pristine (-111) facet of m-HfO2, surface Hf atom (bonded to 6 O, and to O of the adsorbate; 1.3 Å below the adsorbate-free surface's top heavy atom) beside intact adsorbed AlMe2(OiPr), coverage 0.76 per nm² by r2SCAN ΔSCF on r2SCAN+rVV10 geometries (remark: its lab check passed, but had no case like this; less sure for a transition metal in a compound) => Hf 4f7/2 chemical shift referenced to the substrate's own Hf 4f7/2 line 0.06 eV, Hf 4f7/2 core-level shift excluding final-state screening, relative to the same line of the substrate 0.00 eV, final-state contribution to the Hf 4f7/2 core-level shift relative to the substrate peak 0.06 eV
bare (111) surface of cubic bixbyite In2O3, Hf atom (bonded to 4 N, and to O of the surface) of intact adsorbed Hf(NMe2)4, coverage 0.56 per nm² by HSE06 ΔSCF on r2SCAN+rVV10 geometries (remark: not checked against measurements; less sure for a transition metal in a compound) => XPS chemical shift of Hf 4f7/2 with respect to Hf bonded to 4 N in TDMAHf vapor 0.74 eV
TiN(111), with a full layer of O in the places of the next N, and H on one O in three, Hf atom (in C11H24HfN3, which has no bond to the surface; bonded to 3 N and 5 C) of reacted HfCp(NMe2)3 (turned into C11H24HfN3 (with H from the slab, with no bond to the surface)), coverage 0.62 per nm² by RPBE ΔSCF on r2SCAN+rVV10 geometries (remark: not checked against measurements; an idealized termination; other products may be lower; a charge-transfer final state, so the main line may lie higher; less sure for a transition metal in a compound) => core-level Hf 4f7/2 binding-energy shift (relative to Hf bonded to 3 N and 5 C in gaseous HfCp(NMe2)3, after adding the adsorbate-free surface's work function) -0.42 eV
bare Pnma-NiSi(010) (shortest cell edge along b), Hf atom (bonded to 3 N and 5 C) of intact adsorbed HfCp(NMe2)3, coverage 0.44 per nm² by PBEsol ΔSCF on r2SCAN+rVV10 geometries (remark: not checked against measurements; the thin slab distorts; the surface is metastable, as it has a lower form; less sure for a transition metal in a compound) => core-level Hf 4f7/2 binding-energy shift (relative to Hf bonded to 3 N and 5 C in gaseous HfCp(NMe2)3, after adding the adsorbate-free surface's work function) 0.45 eV
Mo(110)-(2×1) with 0.5 ML of O in threefold hollow sites, Hf atom (in C9H24HfN3; bonded to 3 N, and to 2 O of the surface) of reacted Hf(NEtMe)4 (split into C9H24HfN3 (on Mo and O) and C3H8N (on Mo)), coverage 0.55 per nm² by PBEsol ΔSCF on r2SCAN+rVV10 geometries (remark: not checked against measurements; other products may be lower; less sure for a transition metal in a compound) => core-level Hf 4f7/2 binding-energy shift (relative to Hf bonded to 4 N in gaseous Hf(NEtMe)4, after adding the adsorbate-free surface's work function) 0.60 eV